Simulation summary

Within r²SCAN+rVV10, PtNi₃O₆ in #146 is found to have a volume of 10 A^3/atom.
In₅Al₂Sb₇ in #119 was studied in DFT-PBEsol, where its enthalpy of formation equals -0.1 eV atom⁻¹.
Within DFT-HSE06, MgZr₂Rh in #99 (at p = 3 GPa) is found to have a theoretical electronic band gap of 0.0 eV.
Within r²SCAN+SOC, TaVIn in #74 is found to have a near-Fermi-level density of states (DOS, window half-width ≈ 0.2 eV) of 0.779 states/eV per atom.
Within MACE-MPA-0 (machine-learned potential), NbPt₃ in #194 is found to have a C44 of 79.73 GPa, a Poisson's ratio (Hill) of 0.333, a polycrystalline longitudinal sound velocity of 4.733 km s⁻¹, an aggregate shear-wave velocity VS of 2.370 km s⁻¹ and a Debye temperature (elastic) of 314.9 K.
Within DFT-PBEsol, Hf₃NiN in #63 is found to have a Debye temperature (elastic) of 365.7 K.
CdScS2 in R-3m was studied in DFT-PBEsol, where its C13 equals 31.82 GPa, its C33 equals 97.19 GPa, its C44 equals 24.83 GPa, its orientationally averaged unscreened plasma frequency equals 3.348 eV, its bare in-plane plasma frequency ωp,ab equals 2.595 eV and its Drude plasma frequency for light polarized along c equals 4.491 eV.
Within DFT-PBEsol, ScNbP2 in R-3m (remark: without LO-TO splitting) is found to have a top zone-centre optical mode of 373 1/cm.
Within r²SCAN+D3(BJ), As₄S₃O in #1 (+1.5% (001) biaxial strain) is found to have a maximum distance from S to its first-shell neighbors of 2.337 Å and a relative change in the (001) interplanar spacing of -0.958 %.
Within r²SCAN+D3(BJ)-ATM, Zn2SiO4 in I-42d (at 3 GPa) (remark: without LO-TO splitting) is found to have a top zone-centre optical mode of 949 1/cm.
Within DFT-r2SCAN, MoVAl₆ in #123 is found to have a theoretical electronic band gap of 0.0 eV.
Within r²SCAN-L, CaTiB₄ in #191 is found to have a volume of 10 A^3/atom.
ordered Cd₀.₂₅Mg₀.₇₅O in #166 was studied in DD-RSH-CAM, where its theoretical min. direct gap equals 5.623 eV.
K3RbZnAs2 in R3m was studied in DFT-r2SCAN (remark: doubtful), where its εs equals 8.
As measured, Cs2Te (Pnma) has a formation enthalpy of -361.42 kJ/mol, or -1.2486 eV/atom (solution calorimetry). Within r²SCAN+D3(BJ), Cs₂Te in #62 (remark: doubtful: it includes the strain energy of another functional's geometry) is found to have an enthalpy of formation of -1.3 eV atom⁻¹.
Within HISS+SOC, Cu2HfS3 in C2/m is found to have a theoretical electronic band gap of 2.1 eV.
Within DFT (LDA), MoP₂ in #36 (ε = -1.5% along [100], all other strain components zero) is found to have a near-Fermi-level density of states (DOS, window half-width ≈ 0.2 eV) of 0.167 states/eV per atom.
Within DFT-PBEsol, YIn2S3 in P-3m1 (on the lattice of YSc2S3) is found to have a min. optical phonon freq. at Γ (imag. as negative) of 108.0 1/cm.
Within DFT-HSE06, RbCaSbCl₆ in #149 (remark: without LO-TO splitting) is found to have a top zone-centre optical mode of 251 1/cm.
Within DFT-r2SCAN, ordered Zr₂Se₀.₅S₀.₅ in #12 is found to have a volume of 21 A^3/atom.
Within HSE06+D3(BJ), VSTe in #156 (constrained to the SnSTe lattice) is found to have a magnetic moment per atom of 0.5 Bohr magnetons per atom.
Within r²SCAN+rVV10, delta-Al3Ni2 in P-3m1 (+0.75% shear strain between [0001] and [11-20]) is found to have a theoretical electronic band gap of 0.0 eV.
Within DFT-HSE06, Cd2HgSe3 in Imm2 is found to have a theoretical electronic band gap of 0.9 eV.
Within DFT-r2SCAN, Zn₆TiO₈ in #225 (-1.5% strain applied along the [111] axis) is found to have a unit cell dimension a of 8.509 Å, a mass per unit volume of 6.128 g/cm3, an average nearest-neighbor distance of 2.046 Å, a shortest bond length from Ti to its first coordination sphere of 1.964 Å, a maximum distance from Ti to its first-shell neighbors of 1.964 Å and a mean strain normal to the load axis of 0.461 %.